DFT results

Task: estimate the r2SCAN+rVV10 result for In$_3$KBr$_4$ (P2/c).
Answer: theoretical band gap 1.82 eV

Q: What does r2SCAN give for Sn$_2$Mg$_5$La (Immm)?
A: The nearest neighbours (Mg–Sn) is 2.88 Å and the nearest neighbours (La–Sn) is 3.33 Å.

Q: What does r2SCAN give for ReLa$_6$O$_{12}$ (R-3)?
A: The electrons per atom (filled shells, O 2p) is 4.8 and the band centre from the valence band top (filled shells, O 2p) is -3.58 eV.

Task: estimate the r2SCAN+rVV10 result for SnSb$_4$Se$_7$ (P2$_1$/m).
Answer: formation energy -0.31 eV/atom

Q: What does r2SCAN give for Sc$_2$O$_2$S (P-3m1)?
A: The electron mass (in the ab plane) is 0.72 m_e and the electron mass (along c) is 1.2 m_e.

Task: estimate the r2SCAN result for Sr$_2$GeF$_8$ (C2/m) (remark: elastically unstable).
Answer: elastic constant (C44) 14.9 GPa, elastic constant (C55) 46.7 GPa, elastic constant (C66) 5.6 GPa, elastic constant (C15) -8.8 GPa, elastic constant (C25) 12.0 GPa and elastic constant (C35) -0.7 GPa

Q: What does r2SCAN give for Zn$_2$RhY$_3$ (Cmmm)?
A: The shear modulus is 36.1 GPa, the Young's modulus is 93.8 GPa, the Poisson ratio is 0.30, the density is 6.40 g/cm³, the hydrostatic bulk modulus is 78.2 GPa and the universal anisotropy index is 0.04.

Q: What does r2SCAN+U give for NpK$_2$O$_2$Cl$_4$ (C2/m)?
A: The magnetisation is 0.052 T.

Task: estimate the r2SCAN result for SrRhPd2Ga4 (R-3m).
Answer: colour CIELAB (L*) 78, colour CIELAB (a*) -3, colour CIELAB (b*) 17 and colour CIELAB (C*) 17

Task: estimate the r2SCAN result for PtNiLa$_3$ (P2$_1$/m).
Answer: magnetisation 0.009 T and spin polarisation at Fermi level 13 %

Task: estimate the r2SCAN+rVV10 result for UBaCs$_2$Se$_4$ (P2/m).
Answer: field gradient Vzz (Ba) -7.92 ×10²¹ V/m², field gradient's asymmetry (Ba) 0.94, quadrupole coupling size (Ba) 45.2 MHz and highest NQR line (Ba) 25.7 MHz

Q: What does r2SCAN shifted to the HSE06 gap give for AcBa$_2$RbF$_8$ (I-4m2)?
A: The onset of direct absorption at 1 per μm is 8.78 eV, the theoretical onset above band gap is 0.17 eV, the onset of direct absorption at 10 per μm is 9.49 eV, the direct absorption at 589 nm is 0.00 per μm and the efficiency of an ideal solar cell 0.5 μm thick by direct absorption is 0.0 %.